Task: estimate the DD-PBE0 on HSE06 geometries result for the gallium–fluorine complex (Ga_{Hf}–F_{O}) in ordered Hf0.5Zr0.5O2 [#7] (polar orthorhombic phase, Hf and Zr in alternate (001) planes, charge -1, spin 1/2, on the O site with 2 Hf and 1 Zr at a mean 2.11 Å, about C1 symmetry, nucleus: Zr with 7 O at 2.01 to 2.30 Å, 3.45 Å from the atom with the most spin) (remark: this charge is never the stable one; the isotropic part lacks core polarization).
Answer: ⁹¹Zr anisotropic hyperfine coupling constant b (A∥ = a + 2b) -0.84 MHz

Q: What does DD-PBE0 on HSE06 geometries give for Al on Zr's site next to N on O's site in monoclinic ZrO2 [P21/c] (charge +1, spin 1/2, on the O site with 3 Zr at a mean 2.09 Å, about C1 symmetry, nucleus: Zr with 7 O at 2.01 to 2.36 Å, 3.28 Å from the atom with the most spin) (remark: this charge is never the stable one; the isotropic part lacks core polarization)?
A: The ⁹¹Zr anisotropic hyperfine coupling constant b (A∥ = a + 2b) is -2.00 MHz.

Q: What does HSE06 give for the vacancy–phosphorus complex (V_{O}–P_{Si}) in ZrSiO4 (zirconium silicate) [#141] (charge 0, spin 1/2, about Cs symmetry, nucleus: Zr with 7 O at 2.12 to 2.28 Å, 3.67 Å from the atom with the most spin) (remark: hardly checked against measurements for such a metal; the orbital term is left out, and may be large; the isotropic part lacks core polarization)?
A: The ⁹¹Zr anisotropic hyperfine coupling constant b (A∥ = a + 2b) is 6.00 MHz.